Calculated properties

Crystal & Symmetry & Case & experiment & Theory & Result \\
\hline
OsO4 & C2/c & - & density 4.906 g/cm³ (monoclinic, 295 K) & r2SCAN & ρ_calc 5.23 g/cm3; energy above the lowest-energy combination of other phases -174 meV per atom; energy of cohesion 4.92 eV per atom \\
tetragonal CsBrF & I4/mmm & - & - & r²SCAN+rVV10 & ρ_calc 4.31 g/cm3; energy above the lowest-energy combination of other phases -20 meV per atom; energy of cohesion 3.05 eV per atom \\
norbergite-type Al3BO6 & - & - & - & r²SCAN+rVV10 & ρ_calc 3.79 g/cm3; energy above the lowest-energy combination of other phases 4 meV per atom; energy of cohesion 6.65 eV per atom \\
tetragonal Ta2Co4RhIr & P4/mmm & - & - & r2SCAN & ρ_calc 14.29 g/cm3; energy above the lowest-energy combination of other phases 22 meV per atom; energy of cohesion 6.21 eV per atom; total DOS at the Fermi energy 0.63 per eV per atom \\
UNb2O7 & Cmcm & - & - & r2SCAN & ρ_calc 6.85 g/cm3; energy above the lowest-energy combination of other phases -8 meV per atom; energy of cohesion 6.95 eV per atom; total DOS at the Fermi energy 0.08 per eV per atom \\
tetragonal Na3FeO4 & I-42m & - & - & r²SCAN+U & ρ_calc 2.68 g/cm3 \\
hexagonal Li4Zn2GeSi & P-6m2 & - & - & r2SCAN & ρ_calc 3.39 g/cm3; energy above the lowest-energy combination of other phases 0 meV per atom; energy of cohesion 2.58 eV per atom; total DOS at the Fermi energy 0.08 per eV per atom \\
tetragonal ZrP2S6 & P42/m & - & - & r2SCAN & ρ_calc 2.60 g/cm3; energy above the lowest-energy combination of other phases -15 meV per atom; energy of cohesion 4.15 eV per atom \\
orthorhombic LiH2PO4 & Pna21 & - & density 2.03 g/cm³ & r²SCAN+rVV10 & ρ_calc 2.20 g/cm3; energy above the lowest-energy combination of other phases 17 meV per atom; energy of cohesion 4.62 eV per atom \\
cubic LiSiB & F-43m & - & - & r2SCAN & ρ_calc 2.45 g/cm3; energy above the lowest-energy combination of other phases 37 meV per atom; energy of cohesion 4.32 eV per atom \\
rhombohedral BeCr2TiO6 & R3 & - & - & r²SCAN+U & ρ_calc 4.47 g/cm3 \\
Na23Tb3Mn10O36 & C2 & - & - & r²SCAN+U & ρ_calc 4.52 g/cm3; energy above the lowest-energy combination of other phases 45 meV per atom \\
monoclinic TeSe2 & C2 & - & - & r²SCAN+rVV10 & ρ_calc 5.49 g/cm3; energy above the lowest-energy combination of other phases -5 meV per atom; energy of cohesion 2.65 eV per atom \\
monoclinic Sr2CuPdO4 & P21/m & - & - & r²SCAN+rVV10 & ρ_calc 5.86 g/cm3; energy above the lowest-energy combination of other phases 65 meV per atom; energy of cohesion 4.89 eV per atom \\
triclinic LiNi5CoO8 & P-1 & - & - & r2SCAN & ρ_calc 5.85 g/cm3; energy above the lowest-energy combination of other phases 59 meV per atom; energy of cohesion 4.74 eV per atom; total DOS at the Fermi energy 0.18 per eV per atom \\
hexagonal Na2Li2HgAs2 & P63/mmc & no spin & - & r2SCAN & ρ_calc 3.97 g/cm3; energy of cohesion 2.18 eV per atom \\
AlBN2 & Pna21 & - & - & r2SCAN & ρ_calc 3.43 g/cm3; energy above the lowest-energy combination of other phases 237 meV per atom; energy of cohesion 6.11 eV per atom \\
triclinic Na2ZnIn2S5 & P-1 & - & - & r²SCAN+rVV10 & ρ_calc 4.17 g/cm3; energy above the lowest-energy combination of other phases 89 meV per atom; energy of cohesion 3.46 eV per atom \\
orthorhombic TlMnO4 & Pnma & - & - & r²SCAN+U & ρ_calc 5.73 g/cm3; energy above the lowest-energy combination of other phases 260 meV per atom \\
Be3B2O3N2 & Pmn21 & - & - & PBE & ρ_calc 3.16 g/cm3; energy above the lowest-energy combination of other phases 97 meV per atom; energy of cohesion 6.41 eV per atom \\
tetragonal LiCuIn2Te4 & I-4 & - & - & r²SCAN+rVV10 & ρ_calc 5.41 g/cm3; energy above the lowest-energy combination of other phases 7 meV per atom; energy of cohesion 3.17 eV per atom \\
rhombohedral EuZr4S5 & R-3m & - & - & r2SCAN & ρ_calc 5.86 g/cm3; energy above the lowest-energy combination of other phases 234 meV per atom; energy of cohesion 5.72 eV per atom; total DOS at the Fermi energy 0.48 per eV per atom \\
cubic Cs2RhTlH6 & Fm-3m & - & - & r2SCAN & ρ_calc 5.71 g/cm3; energy above the lowest-energy combination of other phases 53 meV per atom; energy of cohesion 2.54 eV per atom \\
monoclinic RbNaSiO3 & C2/m & - & - & r2SCAN & ρ_calc 3.06 g/cm3; energy above the lowest-energy combination of other phases 72 meV per atom; energy of cohesion 4.96 eV per atom \\
LiReF5 & P-1 & - & - & r2SCAN & ρ_calc 5.81 g/cm3; energy above the lowest-energy combination of other phases -4 meV per atom; energy of cohesion 4.52 eV per atom \\
AsOCl3 & P21/m & - & - & rev-vdW-DF2 & ρ_calc 2.21 g/cm3 \\
orthorhombic CsKP3 & Fmmm & - & - & LAK & ρ_calc 2.79 g/cm3; energy above the lowest-energy combination of other phases 8 meV per atom \\
tetragonal BaRh2SnAs & I4mm & - & - & r2SCAN & ρ_calc 7.61 g/cm3; energy above the lowest-energy combination of other phases -12 meV per atom; energy of cohesion 4.62 eV per atom; total DOS at the Fermi energy 0.43 per eV per atom \\
hexagonal FrCsSe2 & P-62m & - & - & r2SCAN & ρ_calc 4.58 g/cm3; energy above the lowest-energy combination of other phases -6 meV per atom \\
HgMoO4 & C2/c & - & - & r2SCAN & ρ_calc 7.24 g/cm3; energy above the lowest-energy combination of other phases -63 meV per atom; energy of cohesion 4.47 eV per atom \\
Sc3CuAu2In3 & P-62m & - & - & r2SCAN & ρ_calc 8.82 g/cm3; energy above the lowest-energy combination of other phases -36 meV per atom; energy of cohesion 4.01 eV per atom; total DOS at the Fermi energy 0.23 per eV per atom \\
orthorhombic RaCaSn & Pnma & - & - & r2SCAN & ρ_calc 5.32 g/cm3; energy above the lowest-energy combination of other phases -47 meV per atom; energy of cohesion 3.01 eV per atom \\